{"compound": "LaGaTeO6", "space_group": "P-31c", "method": "r2SCAN", "bulk modulus [GPa]": 146}
{"compound": "Ba2InO4", "space_group": "I4/mmm", "method": "r2SCAN+rVV10", "bulk modulus [GPa]": 102}
{"compound": "Heusler Co₂MnGa", "space_group": "Fm3̄m", "method": "r2SCAN", "bulk modulus [GPa]": 192}
{"compound": "NaGd4S5", "space_group": "Immm", "method": "r2SCAN", "bulk modulus [GPa]": 79}